First-principles data

Calculations on Zn2GeTe3 in P3m1 with rev-vdW-DF2 yield an average volume per atom of 31.7 Å³ per atom.
Calculations on ordered PbS₀.₂₅Se₀.₅Te₀.₂₅ in R3m with PET-OMat-S (machine-learned potential) yield an average volume per atom of 30.5 Å³ per atom.